Calculated properties

A surface Mo atom (bonded to 10 Mo, and to 3 C of the adsorbate; 0.1 Å above the adsorbate-free surface's top heavy atom) beside intact adsorbed pyridine on uncovered (110) face of molybdenum (0.89 nm⁻² coverage) was studied in r2SCAN ΔSCF on r2SCAN+rVV10 geometries (remark: its lab check passed, but had no case like this), where its molybdenum 3d5/2 electron binding energy below the Fermi level after calibration against a single experimental peak equals 227.77 eV, its molybdenum 3d5/2 core-electron binding energy shift (ΔCEBE) from the same level in the substrate equals -0.12 eV, its initial-state Mo 3d5/2 chemical shift referenced to the substrate signal equals -0.04 eV and its final-state contribution to the Mo 3d5/2 core-level shift relative to the substrate peak equals -0.08 eV.